Simulation summary

Task: estimate the DFT (r2SCAN) result for the coincidence interface of Rh(111) with N-terminated TiN(111) (matched at 16:13 surface cells, rotated by 13.9°, TiN strained by -0.4% and -0.4%) (remark: an idealized interface).
Answer: d_min(Rh-N) across the interface 1.98 angstrom and d_min(Rh-Ti) across the interface 2.86 angstrom

Q: What does DFT (r2SCAN) give for the coincidence interface of Rh(111) with Ta-terminated WC-type TaN(0001) (lattices matched 16:13 by surface cells, in-plane rotation 13.9°, TaN lattice strained to fit by 1.5% and 1.5%) (remark: an idealized interface)?
A: The d_min(Rh-N) across the interface is 3.60 angstrom and the d_min(Rh-Ta) across the interface is 2.46 angstrom.